Calculated properties

monoclinic Y₆AsSe₅ in C2/m, monoclinic, (010) slab, thickness t = 12.1 Å | PET-OMAD-S (machine-learned potential) | surface energy 0.87 J/m²
monoclinic Pb₂STe in C2/m, monoclinic, (001) slab, thickness t = 21.5 Å | PET-MAD-S 1.6 (machine-learned potential) | surface energy 0.29 J/m²
rhombohedral Ta₄C₂N in R-3m, rhombohedral, (11-20) slab, thickness t = 7.8 Å | LDA (remark: doubtful: it includes the strain energy of another functional's geometry) | surface energy 3.73 J/m²
orthorhombic HfAuN in Pmmn, orthorhombic, (010) slab, thickness t = 10.1 Å | HSE06 (remark: doubtful: it includes the strain energy of another functional's geometry) | surface energy 1.50 J/m²
orthorhombic Ta₃Mo in Immm, orthorhombic, (010) slab, thickness t = 4.6 Å | PET-OMat-S (machine-learned potential) | surface energy 2.44 J/m²
Co4ZnGa3 in R-3m, (10-10) surface, 4.6 Å film | PET-OMat-S (machine-learned potential) | surface energy 1.47 J/m²
Pd4Cu3Al2 in P-3m1, (11-20) surface, 8.4 Å film | EAM (force field) | surface energy 1.35 J/m²
tetragonal RuIr₄ in I4/m, tetragonal, (110) slab, thickness t = 4.3 Å | optB88-vdW (remark: doubtful: it includes the strain energy of another functional's geometry) | surface energy 3.49 J/m²
trigonal CsScMnBr₆ in P312, trigonal, (11-20) slab, thickness t = 3.4 Å | HSE06 | surface energy 0.10 J/m²
orthorhombic Nb₄Ni in Fmmm, orthorhombic, (010) slab, thickness t = 8.6 Å | vdW-DF-cx (remark: doubtful: it includes the strain energy of another functional's geometry) | surface energy 2.63 J/m²
monoclinic Zr₂IrP in P2₁/m, monoclinic, (001) slab, thickness t = 21.2 Å | r²SCAN+SOC (remark: doubtful: it includes the strain energy of another functional's geometry) | surface energy 1.88 J/m²
SrCuBiS3 in P21/m, (010) surface, 3.9 Å film | PBEsol+D3(BJ) (remark: doubtful: it includes the strain energy of another functional's geometry) | surface energy 0.85 J/m²
orthorhombic In₂GaP₂Sb in Imm2, orthorhombic, (010) slab, thickness t = 18.8 Å | HSE06 | surface energy 0.68 J/m²
Ta2Ni3Al in P63/mmc, (10-10) surface, 8.4 Å film | EAM (force field) | surface energy 2.12 J/m²
orthorhombic TaRhP in Pnma, orthorhombic, (010) slab, thickness t = 3.7 Å | r²SCAN+SOC (remark: doubtful: it includes the strain energy of another functional's geometry) | surface energy 2.12 J/m²
hexagonal MgZnSSe in P6₃mc, hexagonal, (10-10) slab, thickness t = 10.4 Å | HSE06 | surface energy 0.55 J/m²